Computed values

Task: estimate the CCSD(T)//ωB97X-D3(BJ) result for gaseous LaCl2I (name: dichloroiodolanthanum) (remark: not checked against measurements).
Answer: first adiabatic ionization energy 9.15 eV and adiabatic EA 1.69 eV

Q: What does r²SCAN give for an In atom (bonded to 6 O; 2.58 Å from the defect) at interstitial H (charge +1; as a hydroxyl; nearest metals Zn at 2.2 Å, Zn at 2.5 Å, In at 2.6 Å, In at 2.8 Å and In at 2.8 Å) in non-crystalline In–Ga–Zn oxide with [In]:[Ga]:[Zn] = 1:1:2 (remark: such values missed their lab check, which had only other elements; a learned potential made the glass; the sign means little, as η is near 1)?
A: The ¹¹⁵In NQCC (C_Q) is 134 MHz and the asymmetry parameter η of the electric field gradient tensor is 0.98.

Task: estimate the r2SCAN ΔSCF on r2SCAN+rVV10 geometries result for an N atom (bonded to 2 C and Ti, and to Mo of the surface; one of 3 alike) of intact adsorbed Ti(NMe2)4 on bare Mo(110) (coverage 0.89 per nm²) (remark: its lab check passed, but had no case like this).
Answer: N 1s XPS peak position on a Fermi-referenced binding-energy scale calibrated with one measured line 398.64 eV

Task: estimate the HSE06 (partly with r2SCAN force constants) + T-matrix and Boltzmann transport result for interstitial Zn in β-Si3N4 in P63/m (charge +2, no free-carrier scattering, 1e20 defects/cm³) (remark: the same calculation in r2SCAN missed its lab check on dopants that give free carriers; the defect's scattering is probably a little low; this method makes the pure crystal's conductivity far too high; rough, as an atom is too loosely held to be harmonic).
Answer: mean defect-induced phonon scattering rate at 2 THz 0.87 ns⁻¹, mean defect-induced phonon scattering rate at 3 THz 6.8 ns⁻¹, mean defect-induced phonon scattering rate at 4 THz 89 ns⁻¹, mean defect-induced phonon scattering rate at 6 THz 44 ns⁻¹, mean defect-induced phonon scattering rate at 8 THz 48 ns⁻¹ and mean defect-induced phonon scattering rate at 12 THz 51 ns⁻¹

Q: What does ωB97M-V//r2SCAN+rVV10 give for the reaction Mg* + F* + Al(CH3)3(g) → Mg(CH3)* + AlF(CH3)2(g) at a top Mg atom (originally bonded to 5 F) on MgF2(110) (1.58 nm² cell) (remark: not checked against measurements; a state may be metastable)?
A: The energy of reaction for ligand uptake is 1.38 eV.

Task: estimate the harmonic transition-state theory on rev-vdW-DF2 result for Al(N(CH₃)₃)* → Al* + N(CH₃)₃* on Al/Ir-terminated IrAl(110) (remark: this method missed its lab check on barriers).
Answer: decadic logarithm of the forward rate coefficient in s⁻¹ at 200 °C 1.6, decadic logarithm of the forward rate coefficient in s⁻¹ at 300 °C 3.7, decadic logarithm of the forward rate coefficient in s⁻¹ at 400 °C 5.1 and log10(k_rev/s⁻¹) at 300 °C, per site at unit coverages 8.1

Q: What does harmonic transition-state theory on r2SCAN+rVV10//rev-vdW-DF2 give for the reaction Si(CH3)2(N(C(CH3)(NCH3))(CH3))* → Me-amd* + Si(CH3)2* on Ir(111) (Me-amd: N,N'-dimethylacetamidinate) (remark: the same calculation in rev-vdW-DF2 missed its lab check on barriers)?
A: The decadic logarithm of the forward rate coefficient in s⁻¹ at 200 °C is 10.0, the decadic logarithm of the forward rate coefficient in s⁻¹ at 300 °C is 10.5, the decadic logarithm of the forward rate coefficient in s⁻¹ at 400 °C is 10.9 and the log10(k_rev/s⁻¹) at 300 °C, per site at unit coverages is 4.4.

Q: What does r²SCAN give for an In atom (bonded to 5 O; 3.17 Å from the defect) at interstitial H (charge +1; as a hydroxyl; nearest metals Zn at 2.3 Å, Zn at 2.4 Å, Zn at 2.8 Å, In at 2.9 Å and Zn at 2.9 Å) in non-crystalline In–Ga–Zn oxide with [In]:[Ga]:[Zn] = 4:2:3 (remark: not checked against measurements; a learned potential made the glass; without the cell's charged background, about 0.2 eV higher per unit of positive charge; with the core hole its sign may differ)?
A: The In 1s XPS binding energy shift (initial-state approximation) referenced to the mean of all In sites in the defect-free film is 0.04 eV and the initial-state In 1s core-level binding energy shift relative to the same atom in the defect-free structure is 0.06 eV.

Q: What does ωB97M-V without VV10//ωB97X-D3(BJ) give for gaseous In(CH2tBu)Cl2 (name: dichloro(neopentyl)indium) (remark: not checked against measurements)?
A: The rotationally averaged electronic polarisability in the static limit is 18.9 Å^3.

Q: What does rev-vdW-DF2//r2SCAN+rVV10 give for an inhibitor layer of hexamethyldisilazane (bound by SiMe3(NHSiMe3) + H* → SiC3H9* + SiC3H11N) on a-SiO₂ (4.1 OH/nm²) (1.45 nm² supercell) (remark: r2SCAN+rVV10 missed its lab check on layers' densities and losses; one patch of a glass that a learned potential made; the slab has a lower form)?
A: The saturation uptake per unit area, until sites run out or further molecules gain over 0.5 eV less than the first is 2.8 molecules per nm².

Task: estimate the harmonic transition-state theory on rev-vdW-DF2 result for the reaction SiH3* → SiH2* + H* on Cu(111) (remark: this method missed its lab check on barriers).
Answer: decadic logarithm of the forward rate coefficient in s⁻¹ at 200 °C 9.1, decadic logarithm of the forward rate coefficient in s⁻¹ at 300 °C 9.7, decadic logarithm of the forward rate coefficient in s⁻¹ at 400 °C 10.1 and log10(k_rev/s⁻¹) at 300 °C, per site at unit coverages 10.9

Q: What does ωB97M-V//ωB97X-D3(BJ) give for the gas-phase dissociation GaMe2(CH2Ph)⁺ → GaMe2 + CH2Ph⁺ (remark: not checked against measurements)?
A: The ΔE of dissociation at 0 K is 2.50 eV.

Task: estimate the HSE result for interstitial Ga in InGaZnO4 in P2/m (Ga and Zn ordered in rows, charge +2, spin 1/2, about Cs symmetry, nucleus: Zn with 5 O at 1.93 to 2.14 Å, 4.81 Å from the atom with the most spin, mean of 2 alike) (remark: this charge is never the stable one; the isotropic part lacks core polarization).
Answer: ⁶⁷Zn A-tensor principal value closest to zero 7.33 MHz, intermediate-magnitude principal value of the ⁶⁷Zn hyperfine tensor 7.48 MHz and zinc-67 hyperfine interaction along the principal axis of strongest coupling 8.21 MHz

Task: estimate the LC-ωPBE-D3(BJ)/SMD//B3LYP-D4 result for the aqueous cleavage of the Si-N bond of Si(OSiH3)2(OH)-NHSiH3 (a cluster model of silicon oxynitride) by water (helped by H3PO4) (3 further explicit waters, etchant at 1 mol/L, associative path) (remark: this method missed its lab check).
Answer: ΔG of the reactant complex vs. separated reactants (25 °C) 35.7 kJ mol⁻¹, ΔG‡(TS1) vs. separated reactants (Si–O formation, 25 °C) 56.4 kJ mol⁻¹, ΔG(INT1, adduct) at 25 °C relative to separated reactants 32.9 kJ mol⁻¹, Gibbs energy ΔG of the 2nd intermediate (addition complex) relative to the infinitely separated reactants at 25 °C 31.6 kJ mol⁻¹ and ΔG_PC relative to isolated reactants (T = 25 °C) -29.0 kJ mol⁻¹

Task: estimate the PBEsol on r2SCAN geometries result for the antiphase boundary with (110) as its boundary plane in RhAl in Pm3̄m, no. 221 (displacement vector 1/2[11̄1], after lateral sliding from the ideal structure, 3% compressive strain normal to the plane, including work against that constant stress) (remark: the same calculation in r2SCAN missed its lab check).
Answer: fault energy per unit area 925 mJ/m²

Q: What does r2SCAN-D4/SMD//B3LYP-D4 with no outer waters and a literature proton hydration energy give for the acid dissociation [Ni(C₆H₅O₂)(H₂O)₄]⁺ ⇌ [Ni(C₆H₄O₂)(H₂O)₄] + H⁺ in water (ligand, in any protonation state: catecholate) (remark: the same calculation in ωB97M-V/SMD missed its lab check; the method's mean absolute error on like measurements is 4.0 log units; a structure keeps a stray imaginary mode)?
A: The acid dissociation constant (pKa) at 25 °C is 5.0.